With DFT (r2SCAN), we obtain for tetragonal Sn3InPd4Ba2 [P-4m2, #115] an interband imaginary permittivity ε″ at 0.5 eV of 75, an interband imaginary permittivity ε″ at 0.75 eV of 49, an interband imaginary permittivity ε″ at 1 eV of 32, an interband imaginary permittivity ε″ at 1.25 eV of 24, an interband imaginary permittivity ε″ at 1.5 eV of 20 and an interband imaginary permittivity ε″ at 2 eV of 9.8. With DFT (r2SCAN), we obtain for monoclinic AlCuAu2 [Cm, #8] a plasma frequency of 7.42 eV, an rms band velocity at the Fermi level of 11.4 ×10⁵ m/s, a ρλ of 10.4 ×10⁻¹⁶ Ω m², a minimum plasma energy ħω_p of 6.83 eV, a maximum plasma energy ħω_p of 7.72 eV and a product of resistivity and electron mean free path along the most favourable axis of 9.49 ×10⁻¹⁶ Ω m². With DFT (r2SCAN), we obtain for tetragonal IrBa3O7 [P4/mbm, #127] a B/G of 2.84, a longitudinal speed of sound of 4.24 km s⁻¹, a transverse wave speed c_T of 2.07 km s⁻¹, an average sound speed v_avg of 2.33 km s⁻¹, a Debye temperature of 277 K and a minimum lattice thermal conductivity κ_min of 0.74 W/mK. Calculations on monoclinic NbCsOBr4 [C2, #5] with r2SCAN+rVV10 yield an electron mass parallel to the c-axis of 1.8 m_e, an effective electron mass in the b direction of 5.2 m_e and a conduction-band effective mass along the bc-plane normal of 13 m_e. With DFT (r2SCAN), we obtain for monoclinic NpNaK2O4 [P2/m, #10] a b-axis hole effective mass of 6.3 m_e. With r2SCAN+U+rVV10, we obtain for Na3VBr6 [C2] a ΔH_f of -1.47 eV/atom. Calculations on monoclinic Nb6Ta2Ti [C2/m, #12] with DFT (r2SCAN) yield a zz component of the Ti electric-field-gradient tensor in its principal axis system of 0.67 ×10²¹ V/m², an asymmetry parameter of the electric field gradient at Ti of 0.91, a Ti NQCC (absolute value) of 4.00 MHz, a highest zero-field quadrupole resonance frequency of the Ti nuclei of 0.781 MHz, a zz component of the Ta electric-field-gradient tensor in its principal axis system of 1.74 ×10²¹ V/m² and an asymmetry parameter of the electric field gradient at Ta of 0.45. Calculations on tetragonal Pd6GeBi [P4/mmm, #123] with DFT (r2SCAN) yield an optical dielectric constant (real part, 633 nm) of -7.6 and an absorptive part ε_2 of the complex permittivity for 633 nm light of 40. With DFT (r2SCAN), we obtain for cubic BiAgBa2O6 [Fm-3m, #225] a highest zero-field quadrupole resonance frequency of the O nuclei of 3.22 MHz. With DFT (r2SCAN), we obtain for monoclinic Rh3CoAs4 [Pm, #6] a zz component of the Co electric-field-gradient tensor in its principal axis system of 2.33 ×10²¹ V/m², an asymmetry parameter of the electric field gradient at Co of 0.63, a Co NQCC (absolute value) of 23.7 MHz and a highest zero-field quadrupole resonance frequency of the Co nuclei of 4.86 MHz. With r2SCAN+rVV10, we obtain for triclinic C13H14AgClN2O4S2 [P-1, #2] an avg. Bader charge (Ag) of 0.61 e, an avg. Bader charge (C) of 0.12 e, an avg. Bader charge (O) of -1.05 e, an avg. Bader charge (N) of -1.29 e, an avg. Bader charge (H) of 0.08 e and an avg. Bader charge (S) of 0.12 e. Calculations on C12H8CuI2N2O4 [P21/c] with r2SCAN+rVV10 yield an elastic constant C46 of -12.6 GPa. With DFT (r2SCAN), we obtain for VPd8Cu2 [C2/m] a ΔH_f of -0.15 eV/atom. Calculations on NdIrSi [P213] with DFT (r2SCAN) yield a CIELAB lightness of 77, an a* coordinate in CIELAB color space of 1, a CIELAB yellow-blue coordinate b* of 2 and a metric chroma C*_ab of 2. With r2SCAN+rVV10 shifted to the HSE06 gap, we obtain for triclinic C10H16ClN2S4Sb [P-1, #2] an optical absorption edge at 1 μm⁻¹ (direct transitions only) of 3.65 eV, a calculated E_onset − E_g of 0.07 eV, an optical absorption edge at 10 μm⁻¹ (direct transitions only) of 3.82 eV, a direct contribution to the absorption coefficient at 589 nm of 0.00 per μm and an ideal PCE at 0.5 μm absorber thickness (direct transitions only) of 0.7 %. With r2SCAN+rVV10, we obtain for rhombohedral In2CaBaI6 [R3, #146] an avg. Bader charge (Ba) of 1.51 e, an avg. Bader charge (Ca) of 1.53 e, an avg. Bader charge (In) of 0.65 e and an avg. Bader charge (I) of -0.72 e. With DFT (r2SCAN), we obtain for tetragonal Y2GeWO8 [I-4, #82] an effective mass of electrons in the (001) plane of 1.9 m_e. Calculations on monoclinic Pb3Na2Te4 [C2/m, #12] with r2SCAN+rVV10 yield a closest Pb–Te contact distance of 3.00 Å and a closest Na–Te contact distance of 3.03 Å. With hybrid DFT (HSE06), we obtain for monoclinic WBa2KO6 [P2_1/c, #14] a calculated direct band gap of 0.79 eV. With DFT (r2SCAN), we obtain for tetragonal Ni4Co2Zr [I4/mmm, #139] a volume per atom of 12.1 Å3/atom. With hybrid DFT (HSE06), we obtain for tetragonal BiMg2 [P4/nmm, #129] a calculated band gap of 0.00 eV. With DFT (r2SCAN), we obtain for monoclinic Au2Pd2Sc [C2/m, #12] an avg. Bader charge (Sc) of 1.71 e, an avg. Bader charge (Pd) of -0.35 e and an avg. Bader charge (Au) of -0.51 e. With DFT (r2SCAN), we obtain for orthorhombic SnZn3Sc2 [Fmmm, #69] a Sc 3d partial density of states at the Fermi level per eV per Sc atom of 1.15, a Zn 3d partial density of states at the Fermi level per eV per Zn atom of 0.013, a Sn 5s partial density of states at the Fermi level per eV per Sn atom of 0.007 and a Sn 5p partial density of states at the Fermi level per eV per Sn atom of 0.12. With hybrid DFT (HSE06), we obtain for monoclinic Co2BiF9 [C2, #5] a max abs(m) in Co atomic spheres of 3.18 μB and a max abs(m) in F atomic spheres of 0.13 μB. With DFT (r2SCAN), we obtain for monoclinic FeAsO [P2_1/c, #14] an elastic constant C11 of 205 GPa, an elastic constant C12 of 59.5 GPa, an elastic constant C13 of 80.4 GPa, an elastic constant C22 of 179 GPa, an elastic constant C23 of 50.8 GPa and an elastic constant C33 of 170 GPa. Calculations on monoclinic Bi4Pd2Ba3 [C2/m, #12] with r2SCAN+rVV10 yield a ΔH_f of -0.85 eV/atom. Calculations on tetragonal PtPd3Sr2Ge4 [P-4m2, #115] with DFT (r2SCAN) yield an avg. Bader charge (Sr) of 1.42 e, an avg. Bader charge (Pd) of -0.70 e, an avg. Bader charge (Pt) of -0.96 e and an avg. Bader charge (Ge) of 0.05 e. With r2SCAN+rVV10, we obtain for NaTlCe2Te4 [P2/m] an electron DOS mass m_de of 12 m_e, a conduction band effective density of states N_c at room temperature of 9.9e+20 cm⁻³, a CB1–CB2 separation within the CBM spin channel of 0.00 eV, an energy separation to the opposite-spin conduction band minimum of 0.35 eV, an effective hole mass for density of states calculations of 17 m_e and an effective density of states in the valence band at room temperature of 1.8e+21 cm⁻³. Calculations on K2CeAcSe4 [P2/m] with r2SCAN+rVV10 yield an electron DOS mass m_de of 15 m_e, a conduction band effective density of states N_c at room temperature of 1.5e+21 cm⁻³, a CB1–CB2 separation within the CBM spin channel of 0.00 eV, an effective hole mass for density of states calculations of 26 m_e, an effective density of states in the valence band at room temperature of 3.3e+21 cm⁻³ and an E(VB) − E(VB−1) in the spin channel of the valence-band maximum of 1.49 eV. With hybrid DFT (HSE06), we obtain for hexagonal TlCu(CO3)(OH) [P6_3/m, #176] a max abs(m) in Cu atomic spheres of 0.77 μB. With r2SCAN+rVV10, we obtain for triclinic SnAg2BaTeSe3 [P1, #1] an incompressibility of 32 GPa. Calculations on RbMnScSe3 [Cmcm] with r2SCAN with spin–orbit coupling yield a magnetic anisotropy constant K of 0.15 MJ/m³ and a magnetic anisotropy energy (MAE) of 0.15 meV per magnetic atom.